interstitial hydrogen just below the silicon-terminated (10-12) surface of TaSi2, the most weakly bound atom of an adsorbed layer of 9.8 H atoms/nm² (10 per cell), with the others left on the surface, most stable site up to 2.15 Å deep; BEEF-vdW on rescaled rev-vdW-DF2 geometries (remark: the same calculation in rev-vdW-DF2 missed its lab check on pure metals; metastable, as a structure with another adatom moved lies lower; reference state: metastable, as a structure with another adatom moved lies lower); energy relative to H on the surface 1.01 eV
atomic hydrogen incorporated interstitially just below the (100)-oriented Rh surface, the most weakly bound atom of an adsorbed layer of 10.4 H atoms/nm² (6 per cell), with the others left on the surface, most stable site 2.15 to 4.3 Å deep; RPBE on rescaled rev-vdW-DF2 geometries (remark: the same calculation in rev-vdW-DF2 missed its lab check on pure metals); energy relative to H on the surface 0.69 eV